First-principles data

formula  case  theory  remark  result
B3 AlP  substitutional Be on the Al site, q = -1, defect density 1×10²⁰ cm⁻³, without phonon-carrier scattering  PBEsol (partly with r2SCAN force constants) + T-matrix and Boltzmann transport  the same calculation in r2SCAN missed its lab check on dopants that give free carriers; the defect's scattering is probably a little low  phonon thermal conductivity at 300 K with defect-induced force-constant changes but no mass difference 77.0 W/mK
low-density a-InGaZnO<sub>4</sub> (ρ = 5.53 g/cm³)  O atom (bonded to 1 Ga and 2 Zn at 1.80 to 1.94 Å), melt-quench model no. 6, without defects  LAK on r2SCAN geometries  such values missed their lab check; a learned potential made the glass  ¹⁷O quadrupolar coupling constant C_Q 4.97 MHz
GaSb  substitutional In on the Ga site, defect conc. 1E20/cm³, charge 0  PBEsol (partly with r2SCAN force constants) + T-matrix and Boltzmann transport  the same calculation in r2SCAN missed its lab check; the host's gap nearly or wholly closes in this functional  κ<sub>L</sub> (300 K, boundary MFP 20 nm) 3.65 W/mK; κ<sub>L</sub> (300 K, boundary MFP 100 nm) 7.42 W/mK; κ<sub>L</sub> (300 K, boundary MFP 1000 nm) 13.9 W/mK
gaseous GeCl2(PH3)⁺  doublet, cation of: dichloro(phosphine)germanium  ωB97X-D3(BJ)  -  ZPE 0.834 eV; lowest harmonic wavenumber ν̃_min 81 cm-1; highest harmonic vibrational frequency 2570 cm-1
the reaction MoO(NH2)Cl* → MoOCl* + NH2* on Mo/N-terminated β-Mo2N(001)  -  harmonic transition-state theory on RPBE//rev-vdW-DF2  -  log₁₀ of the forward rate constant k<sub>f</sub> (s⁻¹) at 200 °C 6.6; log₁₀ of the forward rate constant k<sub>f</sub> (s⁻¹) at 300 °C 7.7; log₁₀ of the forward rate constant k<sub>f</sub> (s⁻¹) at 400 °C 8.5; base-10 logarithm of the per-site reverse rate constant in s⁻¹ at 300 °C and unit coverages 8.1
a shorted capacitor of tetragonal (P4mm) PbTiO3 (001) between SrO-ended SrRuO3(001) electrodes  17 cation planes thick, ending in TiO2, cubic perovskite SrRuO3 strained to fit the film, abrupt single-domain model, with Zr in place of all the outermost cations at its top interface, polarized away from the top interface  RPBE on r2SCAN+rVV10 geometries  not checked against measurements; sensitive to spin; carriers spilled into the film in r2SCAN+rVV10, so barriers and fields reflect a pinned band edge, not the interface; sensitive to spin in the reference capacitor; carriers spilled into the film in r2SCAN+rVV10, so barriers and fields reflect a pinned band edge, not the interface in the reference capacitor  change in conduction band offset at the top electrode relative to the stoichiometric interface -0.41 eV
Si<sub>0.5</sub>Ge<sub>0.5</sub>(100)-(2×1) with one Cl per dimer atom  etch step (*Si)2GeCl2 + HCl(g) → (*Si)GeCl3 + *SiH (HCl breaking the Ge-Si back bond; once the site has reacted with 1 Cl2), starting geometry around one Ge atom: Ge-Cl bonds of 2.14 and 2.24 Å, Ge-Si bonds of 2.37 and 2.46 Å, in a cell of 1.22 nm²  rev-vdW-DF2//r2SCAN+rVV10  r2SCAN+rVV10 missed its lab check on barriers; includes the strain of a crowded layer; one random arrangement of the alloy  intrinsic activation energy (relative to the adsorbed reactant) 1.29 eV; TS energy relative to separated reactants 1.12 eV; E<sub>b</sub>,rev 1.80 eV; maximum energy climb along the reaction path, from any state to a later one 1.29 eV
SiHCH<sub>2</sub>CHCH<sub>2</sub>(ads) → CH<sub>2</sub>CHCH<sub>2</sub>(ads) + SiH(ads) on NiSi<sub>2</sub>(111) with Si termination  -  harmonic transition-state theory on RPBE//rev-vdW-DF2  no saddle, as the path falls straight to the products  log₁₀ of the forward rate constant k<sub>f</sub> (s⁻¹) at 200 °C 8.8; log₁₀ of the forward rate constant k<sub>f</sub> (s⁻¹) at 300 °C 9.8; log₁₀ of the forward rate constant k<sub>f</sub> (s⁻¹) at 400 °C 10.4; base-10 logarithm of the per-site reverse rate constant in s⁻¹ at 300 °C and unit coverages 12.4